gas-phase ligand exchange NbCp(CO)4 + Al(CH3)3 → Nb(CH3)(CO)4 + Al(CH3)2Cp by ωB97X-D3(BJ) → Nb-C distance (reacting bond in the first reactant) 2.38 Å, Nb-C Mayer bond order (reacting bond in the first reactant) 1.92, Hirshfeld charge on the Nb in the first reactant 0.33 e, Al-C distance (reacting bond in the second reactant) 1.96 Å, Al-C Mayer bond order (reacting bond in the second reactant) 1.05, Hirshfeld charge on the Al in the second reactant 0.59 e
gas-phase ligand exchange NbH3Cp2 + Zn(C2H5)2 → NbH2(C2H5)Cp2 + ZnH(C2H5) by ωB97X-D3(BJ) → Nb-C distance (new bond in the first product) 2.29 Å, Nb-C Mayer bond order (new bond in the first product) 0.97, Hirshfeld charge on the Nb in the first product 0.48 e, Zn-H distance (new bond in the second product) 1.54 Å, Zn-H Mayer bond order (new bond in the second product) 0.94, Hirshfeld charge on the Zn in the second product 0.41 e